DFT results

PBEsol+DMFT run on Ir3Fe (P4/mmm, no. 123), substitutional tungsten on the iron site, sublattice concentration 1/8 finished: largest lasting moment of a d shell in the paramagnet = 1.486 μB, largest instantaneous moment of a d shell = 2.275 μB
PBEsol+DMFT run on InCuAg2Se4 (I-42m, no. 121), (100) face, film 7.1 angstroms in thickness finished: largest lasting moment of a d shell in the paramagnet = 0.032 μB, largest instantaneous moment of a d shell = 0.449 μB, mass enhancement of the quasiparticles = 1.006
PBEsol+DMFT run on RhCo5Pt2 (I4/mmm), neutral Rh vacancy, 32-atom cell finished: largest lasting moment of a d shell in the paramagnet = 1.413 μB, largest instantaneous moment of a d shell = 1.835 μB
PBEsol+DMFT run on MoV2TiN4 (P3m1, no. 156), substitutional antimony on the molybdenum site, sublattice concentration 1/4 finished: largest lasting moment of a d shell in the paramagnet = 0.456 μB, largest instantaneous moment of a d shell = 1.808 μB
PBEsol+DMFT run on In2AgNi (Imm2, no. 44) finished: largest lasting moment of a d shell in the paramagnet = 0.047 μB, largest instantaneous moment of a d shell = 0.940 μB, mass enhancement of the quasiparticles = 1.147
PBEsol+DMFT run on FeZr6Sb2 (P-62m, no. 189) finished: largest lasting moment of a d shell in the paramagnet = 0.419 μB, largest instantaneous moment of a d shell = 1.822 μB
PBEsol+DMFT run on BiPdTi6 (Pm-3, no. 200), neutral vacant palladium site, 32-atom supercell finished: largest lasting moment of a d shell in the paramagnet = 0.248 μB, largest instantaneous moment of a d shell = 1.704 μB
PBEsol+DMFT run on MoWTa4 (P4/mmm, no. 123) finished: largest lasting moment of a d shell in the paramagnet = 0.091 μB, largest instantaneous moment of a d shell = 1.711 μB, mass enhancement of the quasiparticles = 1.020
PBEsol+DMFT run on Fe2Pd (Fd-3m) finished: largest lasting moment of a d shell in the paramagnet = 2.221 μB, largest instantaneous moment of a d shell = 2.582 μB
PBEsol+DMFT run on FeScO3 (Pnma, no. 62) finished: largest lasting moment of a d shell in the paramagnet = 4.660 μB, largest instantaneous moment of a d shell = 4.691 μB
PBEsol+DMFT run on Ir4FeRu4 (I4/mmm, no. 139), (100) face, film 8.0 angstroms in thickness finished: largest lasting moment of a d shell in the paramagnet = 1.986 μB, largest instantaneous moment of a d shell = 2.498 μB
PBEsol+DMFT run on Mo3TaSe7Te (P3m1, no. 156) finished: largest lasting moment of a d shell in the paramagnet = 0.047 μB, largest instantaneous moment of a d shell = 1.770 μB